Simulation summary

Crystal; Space group; Method; Result
cubic CuZnSn; F-43m, No. 216; DFT (r2SCAN); "photon-energy span of the hyperbolic band 0.00 eV; metric chroma (C*) 19; CIELAB lightness 79; a* -4; b* (yellowness/blueness) -19; lowest of the three principal plasma energies 8.33 eV"
hexagonal RaNbO3; P6_3/mmc, No. 194; DFT (r2SCAN); "site magnetic moment (max.) 0.27 Bohr magnetons; μ_0M 0.05 T; absolute value of the spin polarization at E_F 56 %; energy gain of the FM state over the most stable alternative spin configuration 17 meV per magnetic atom"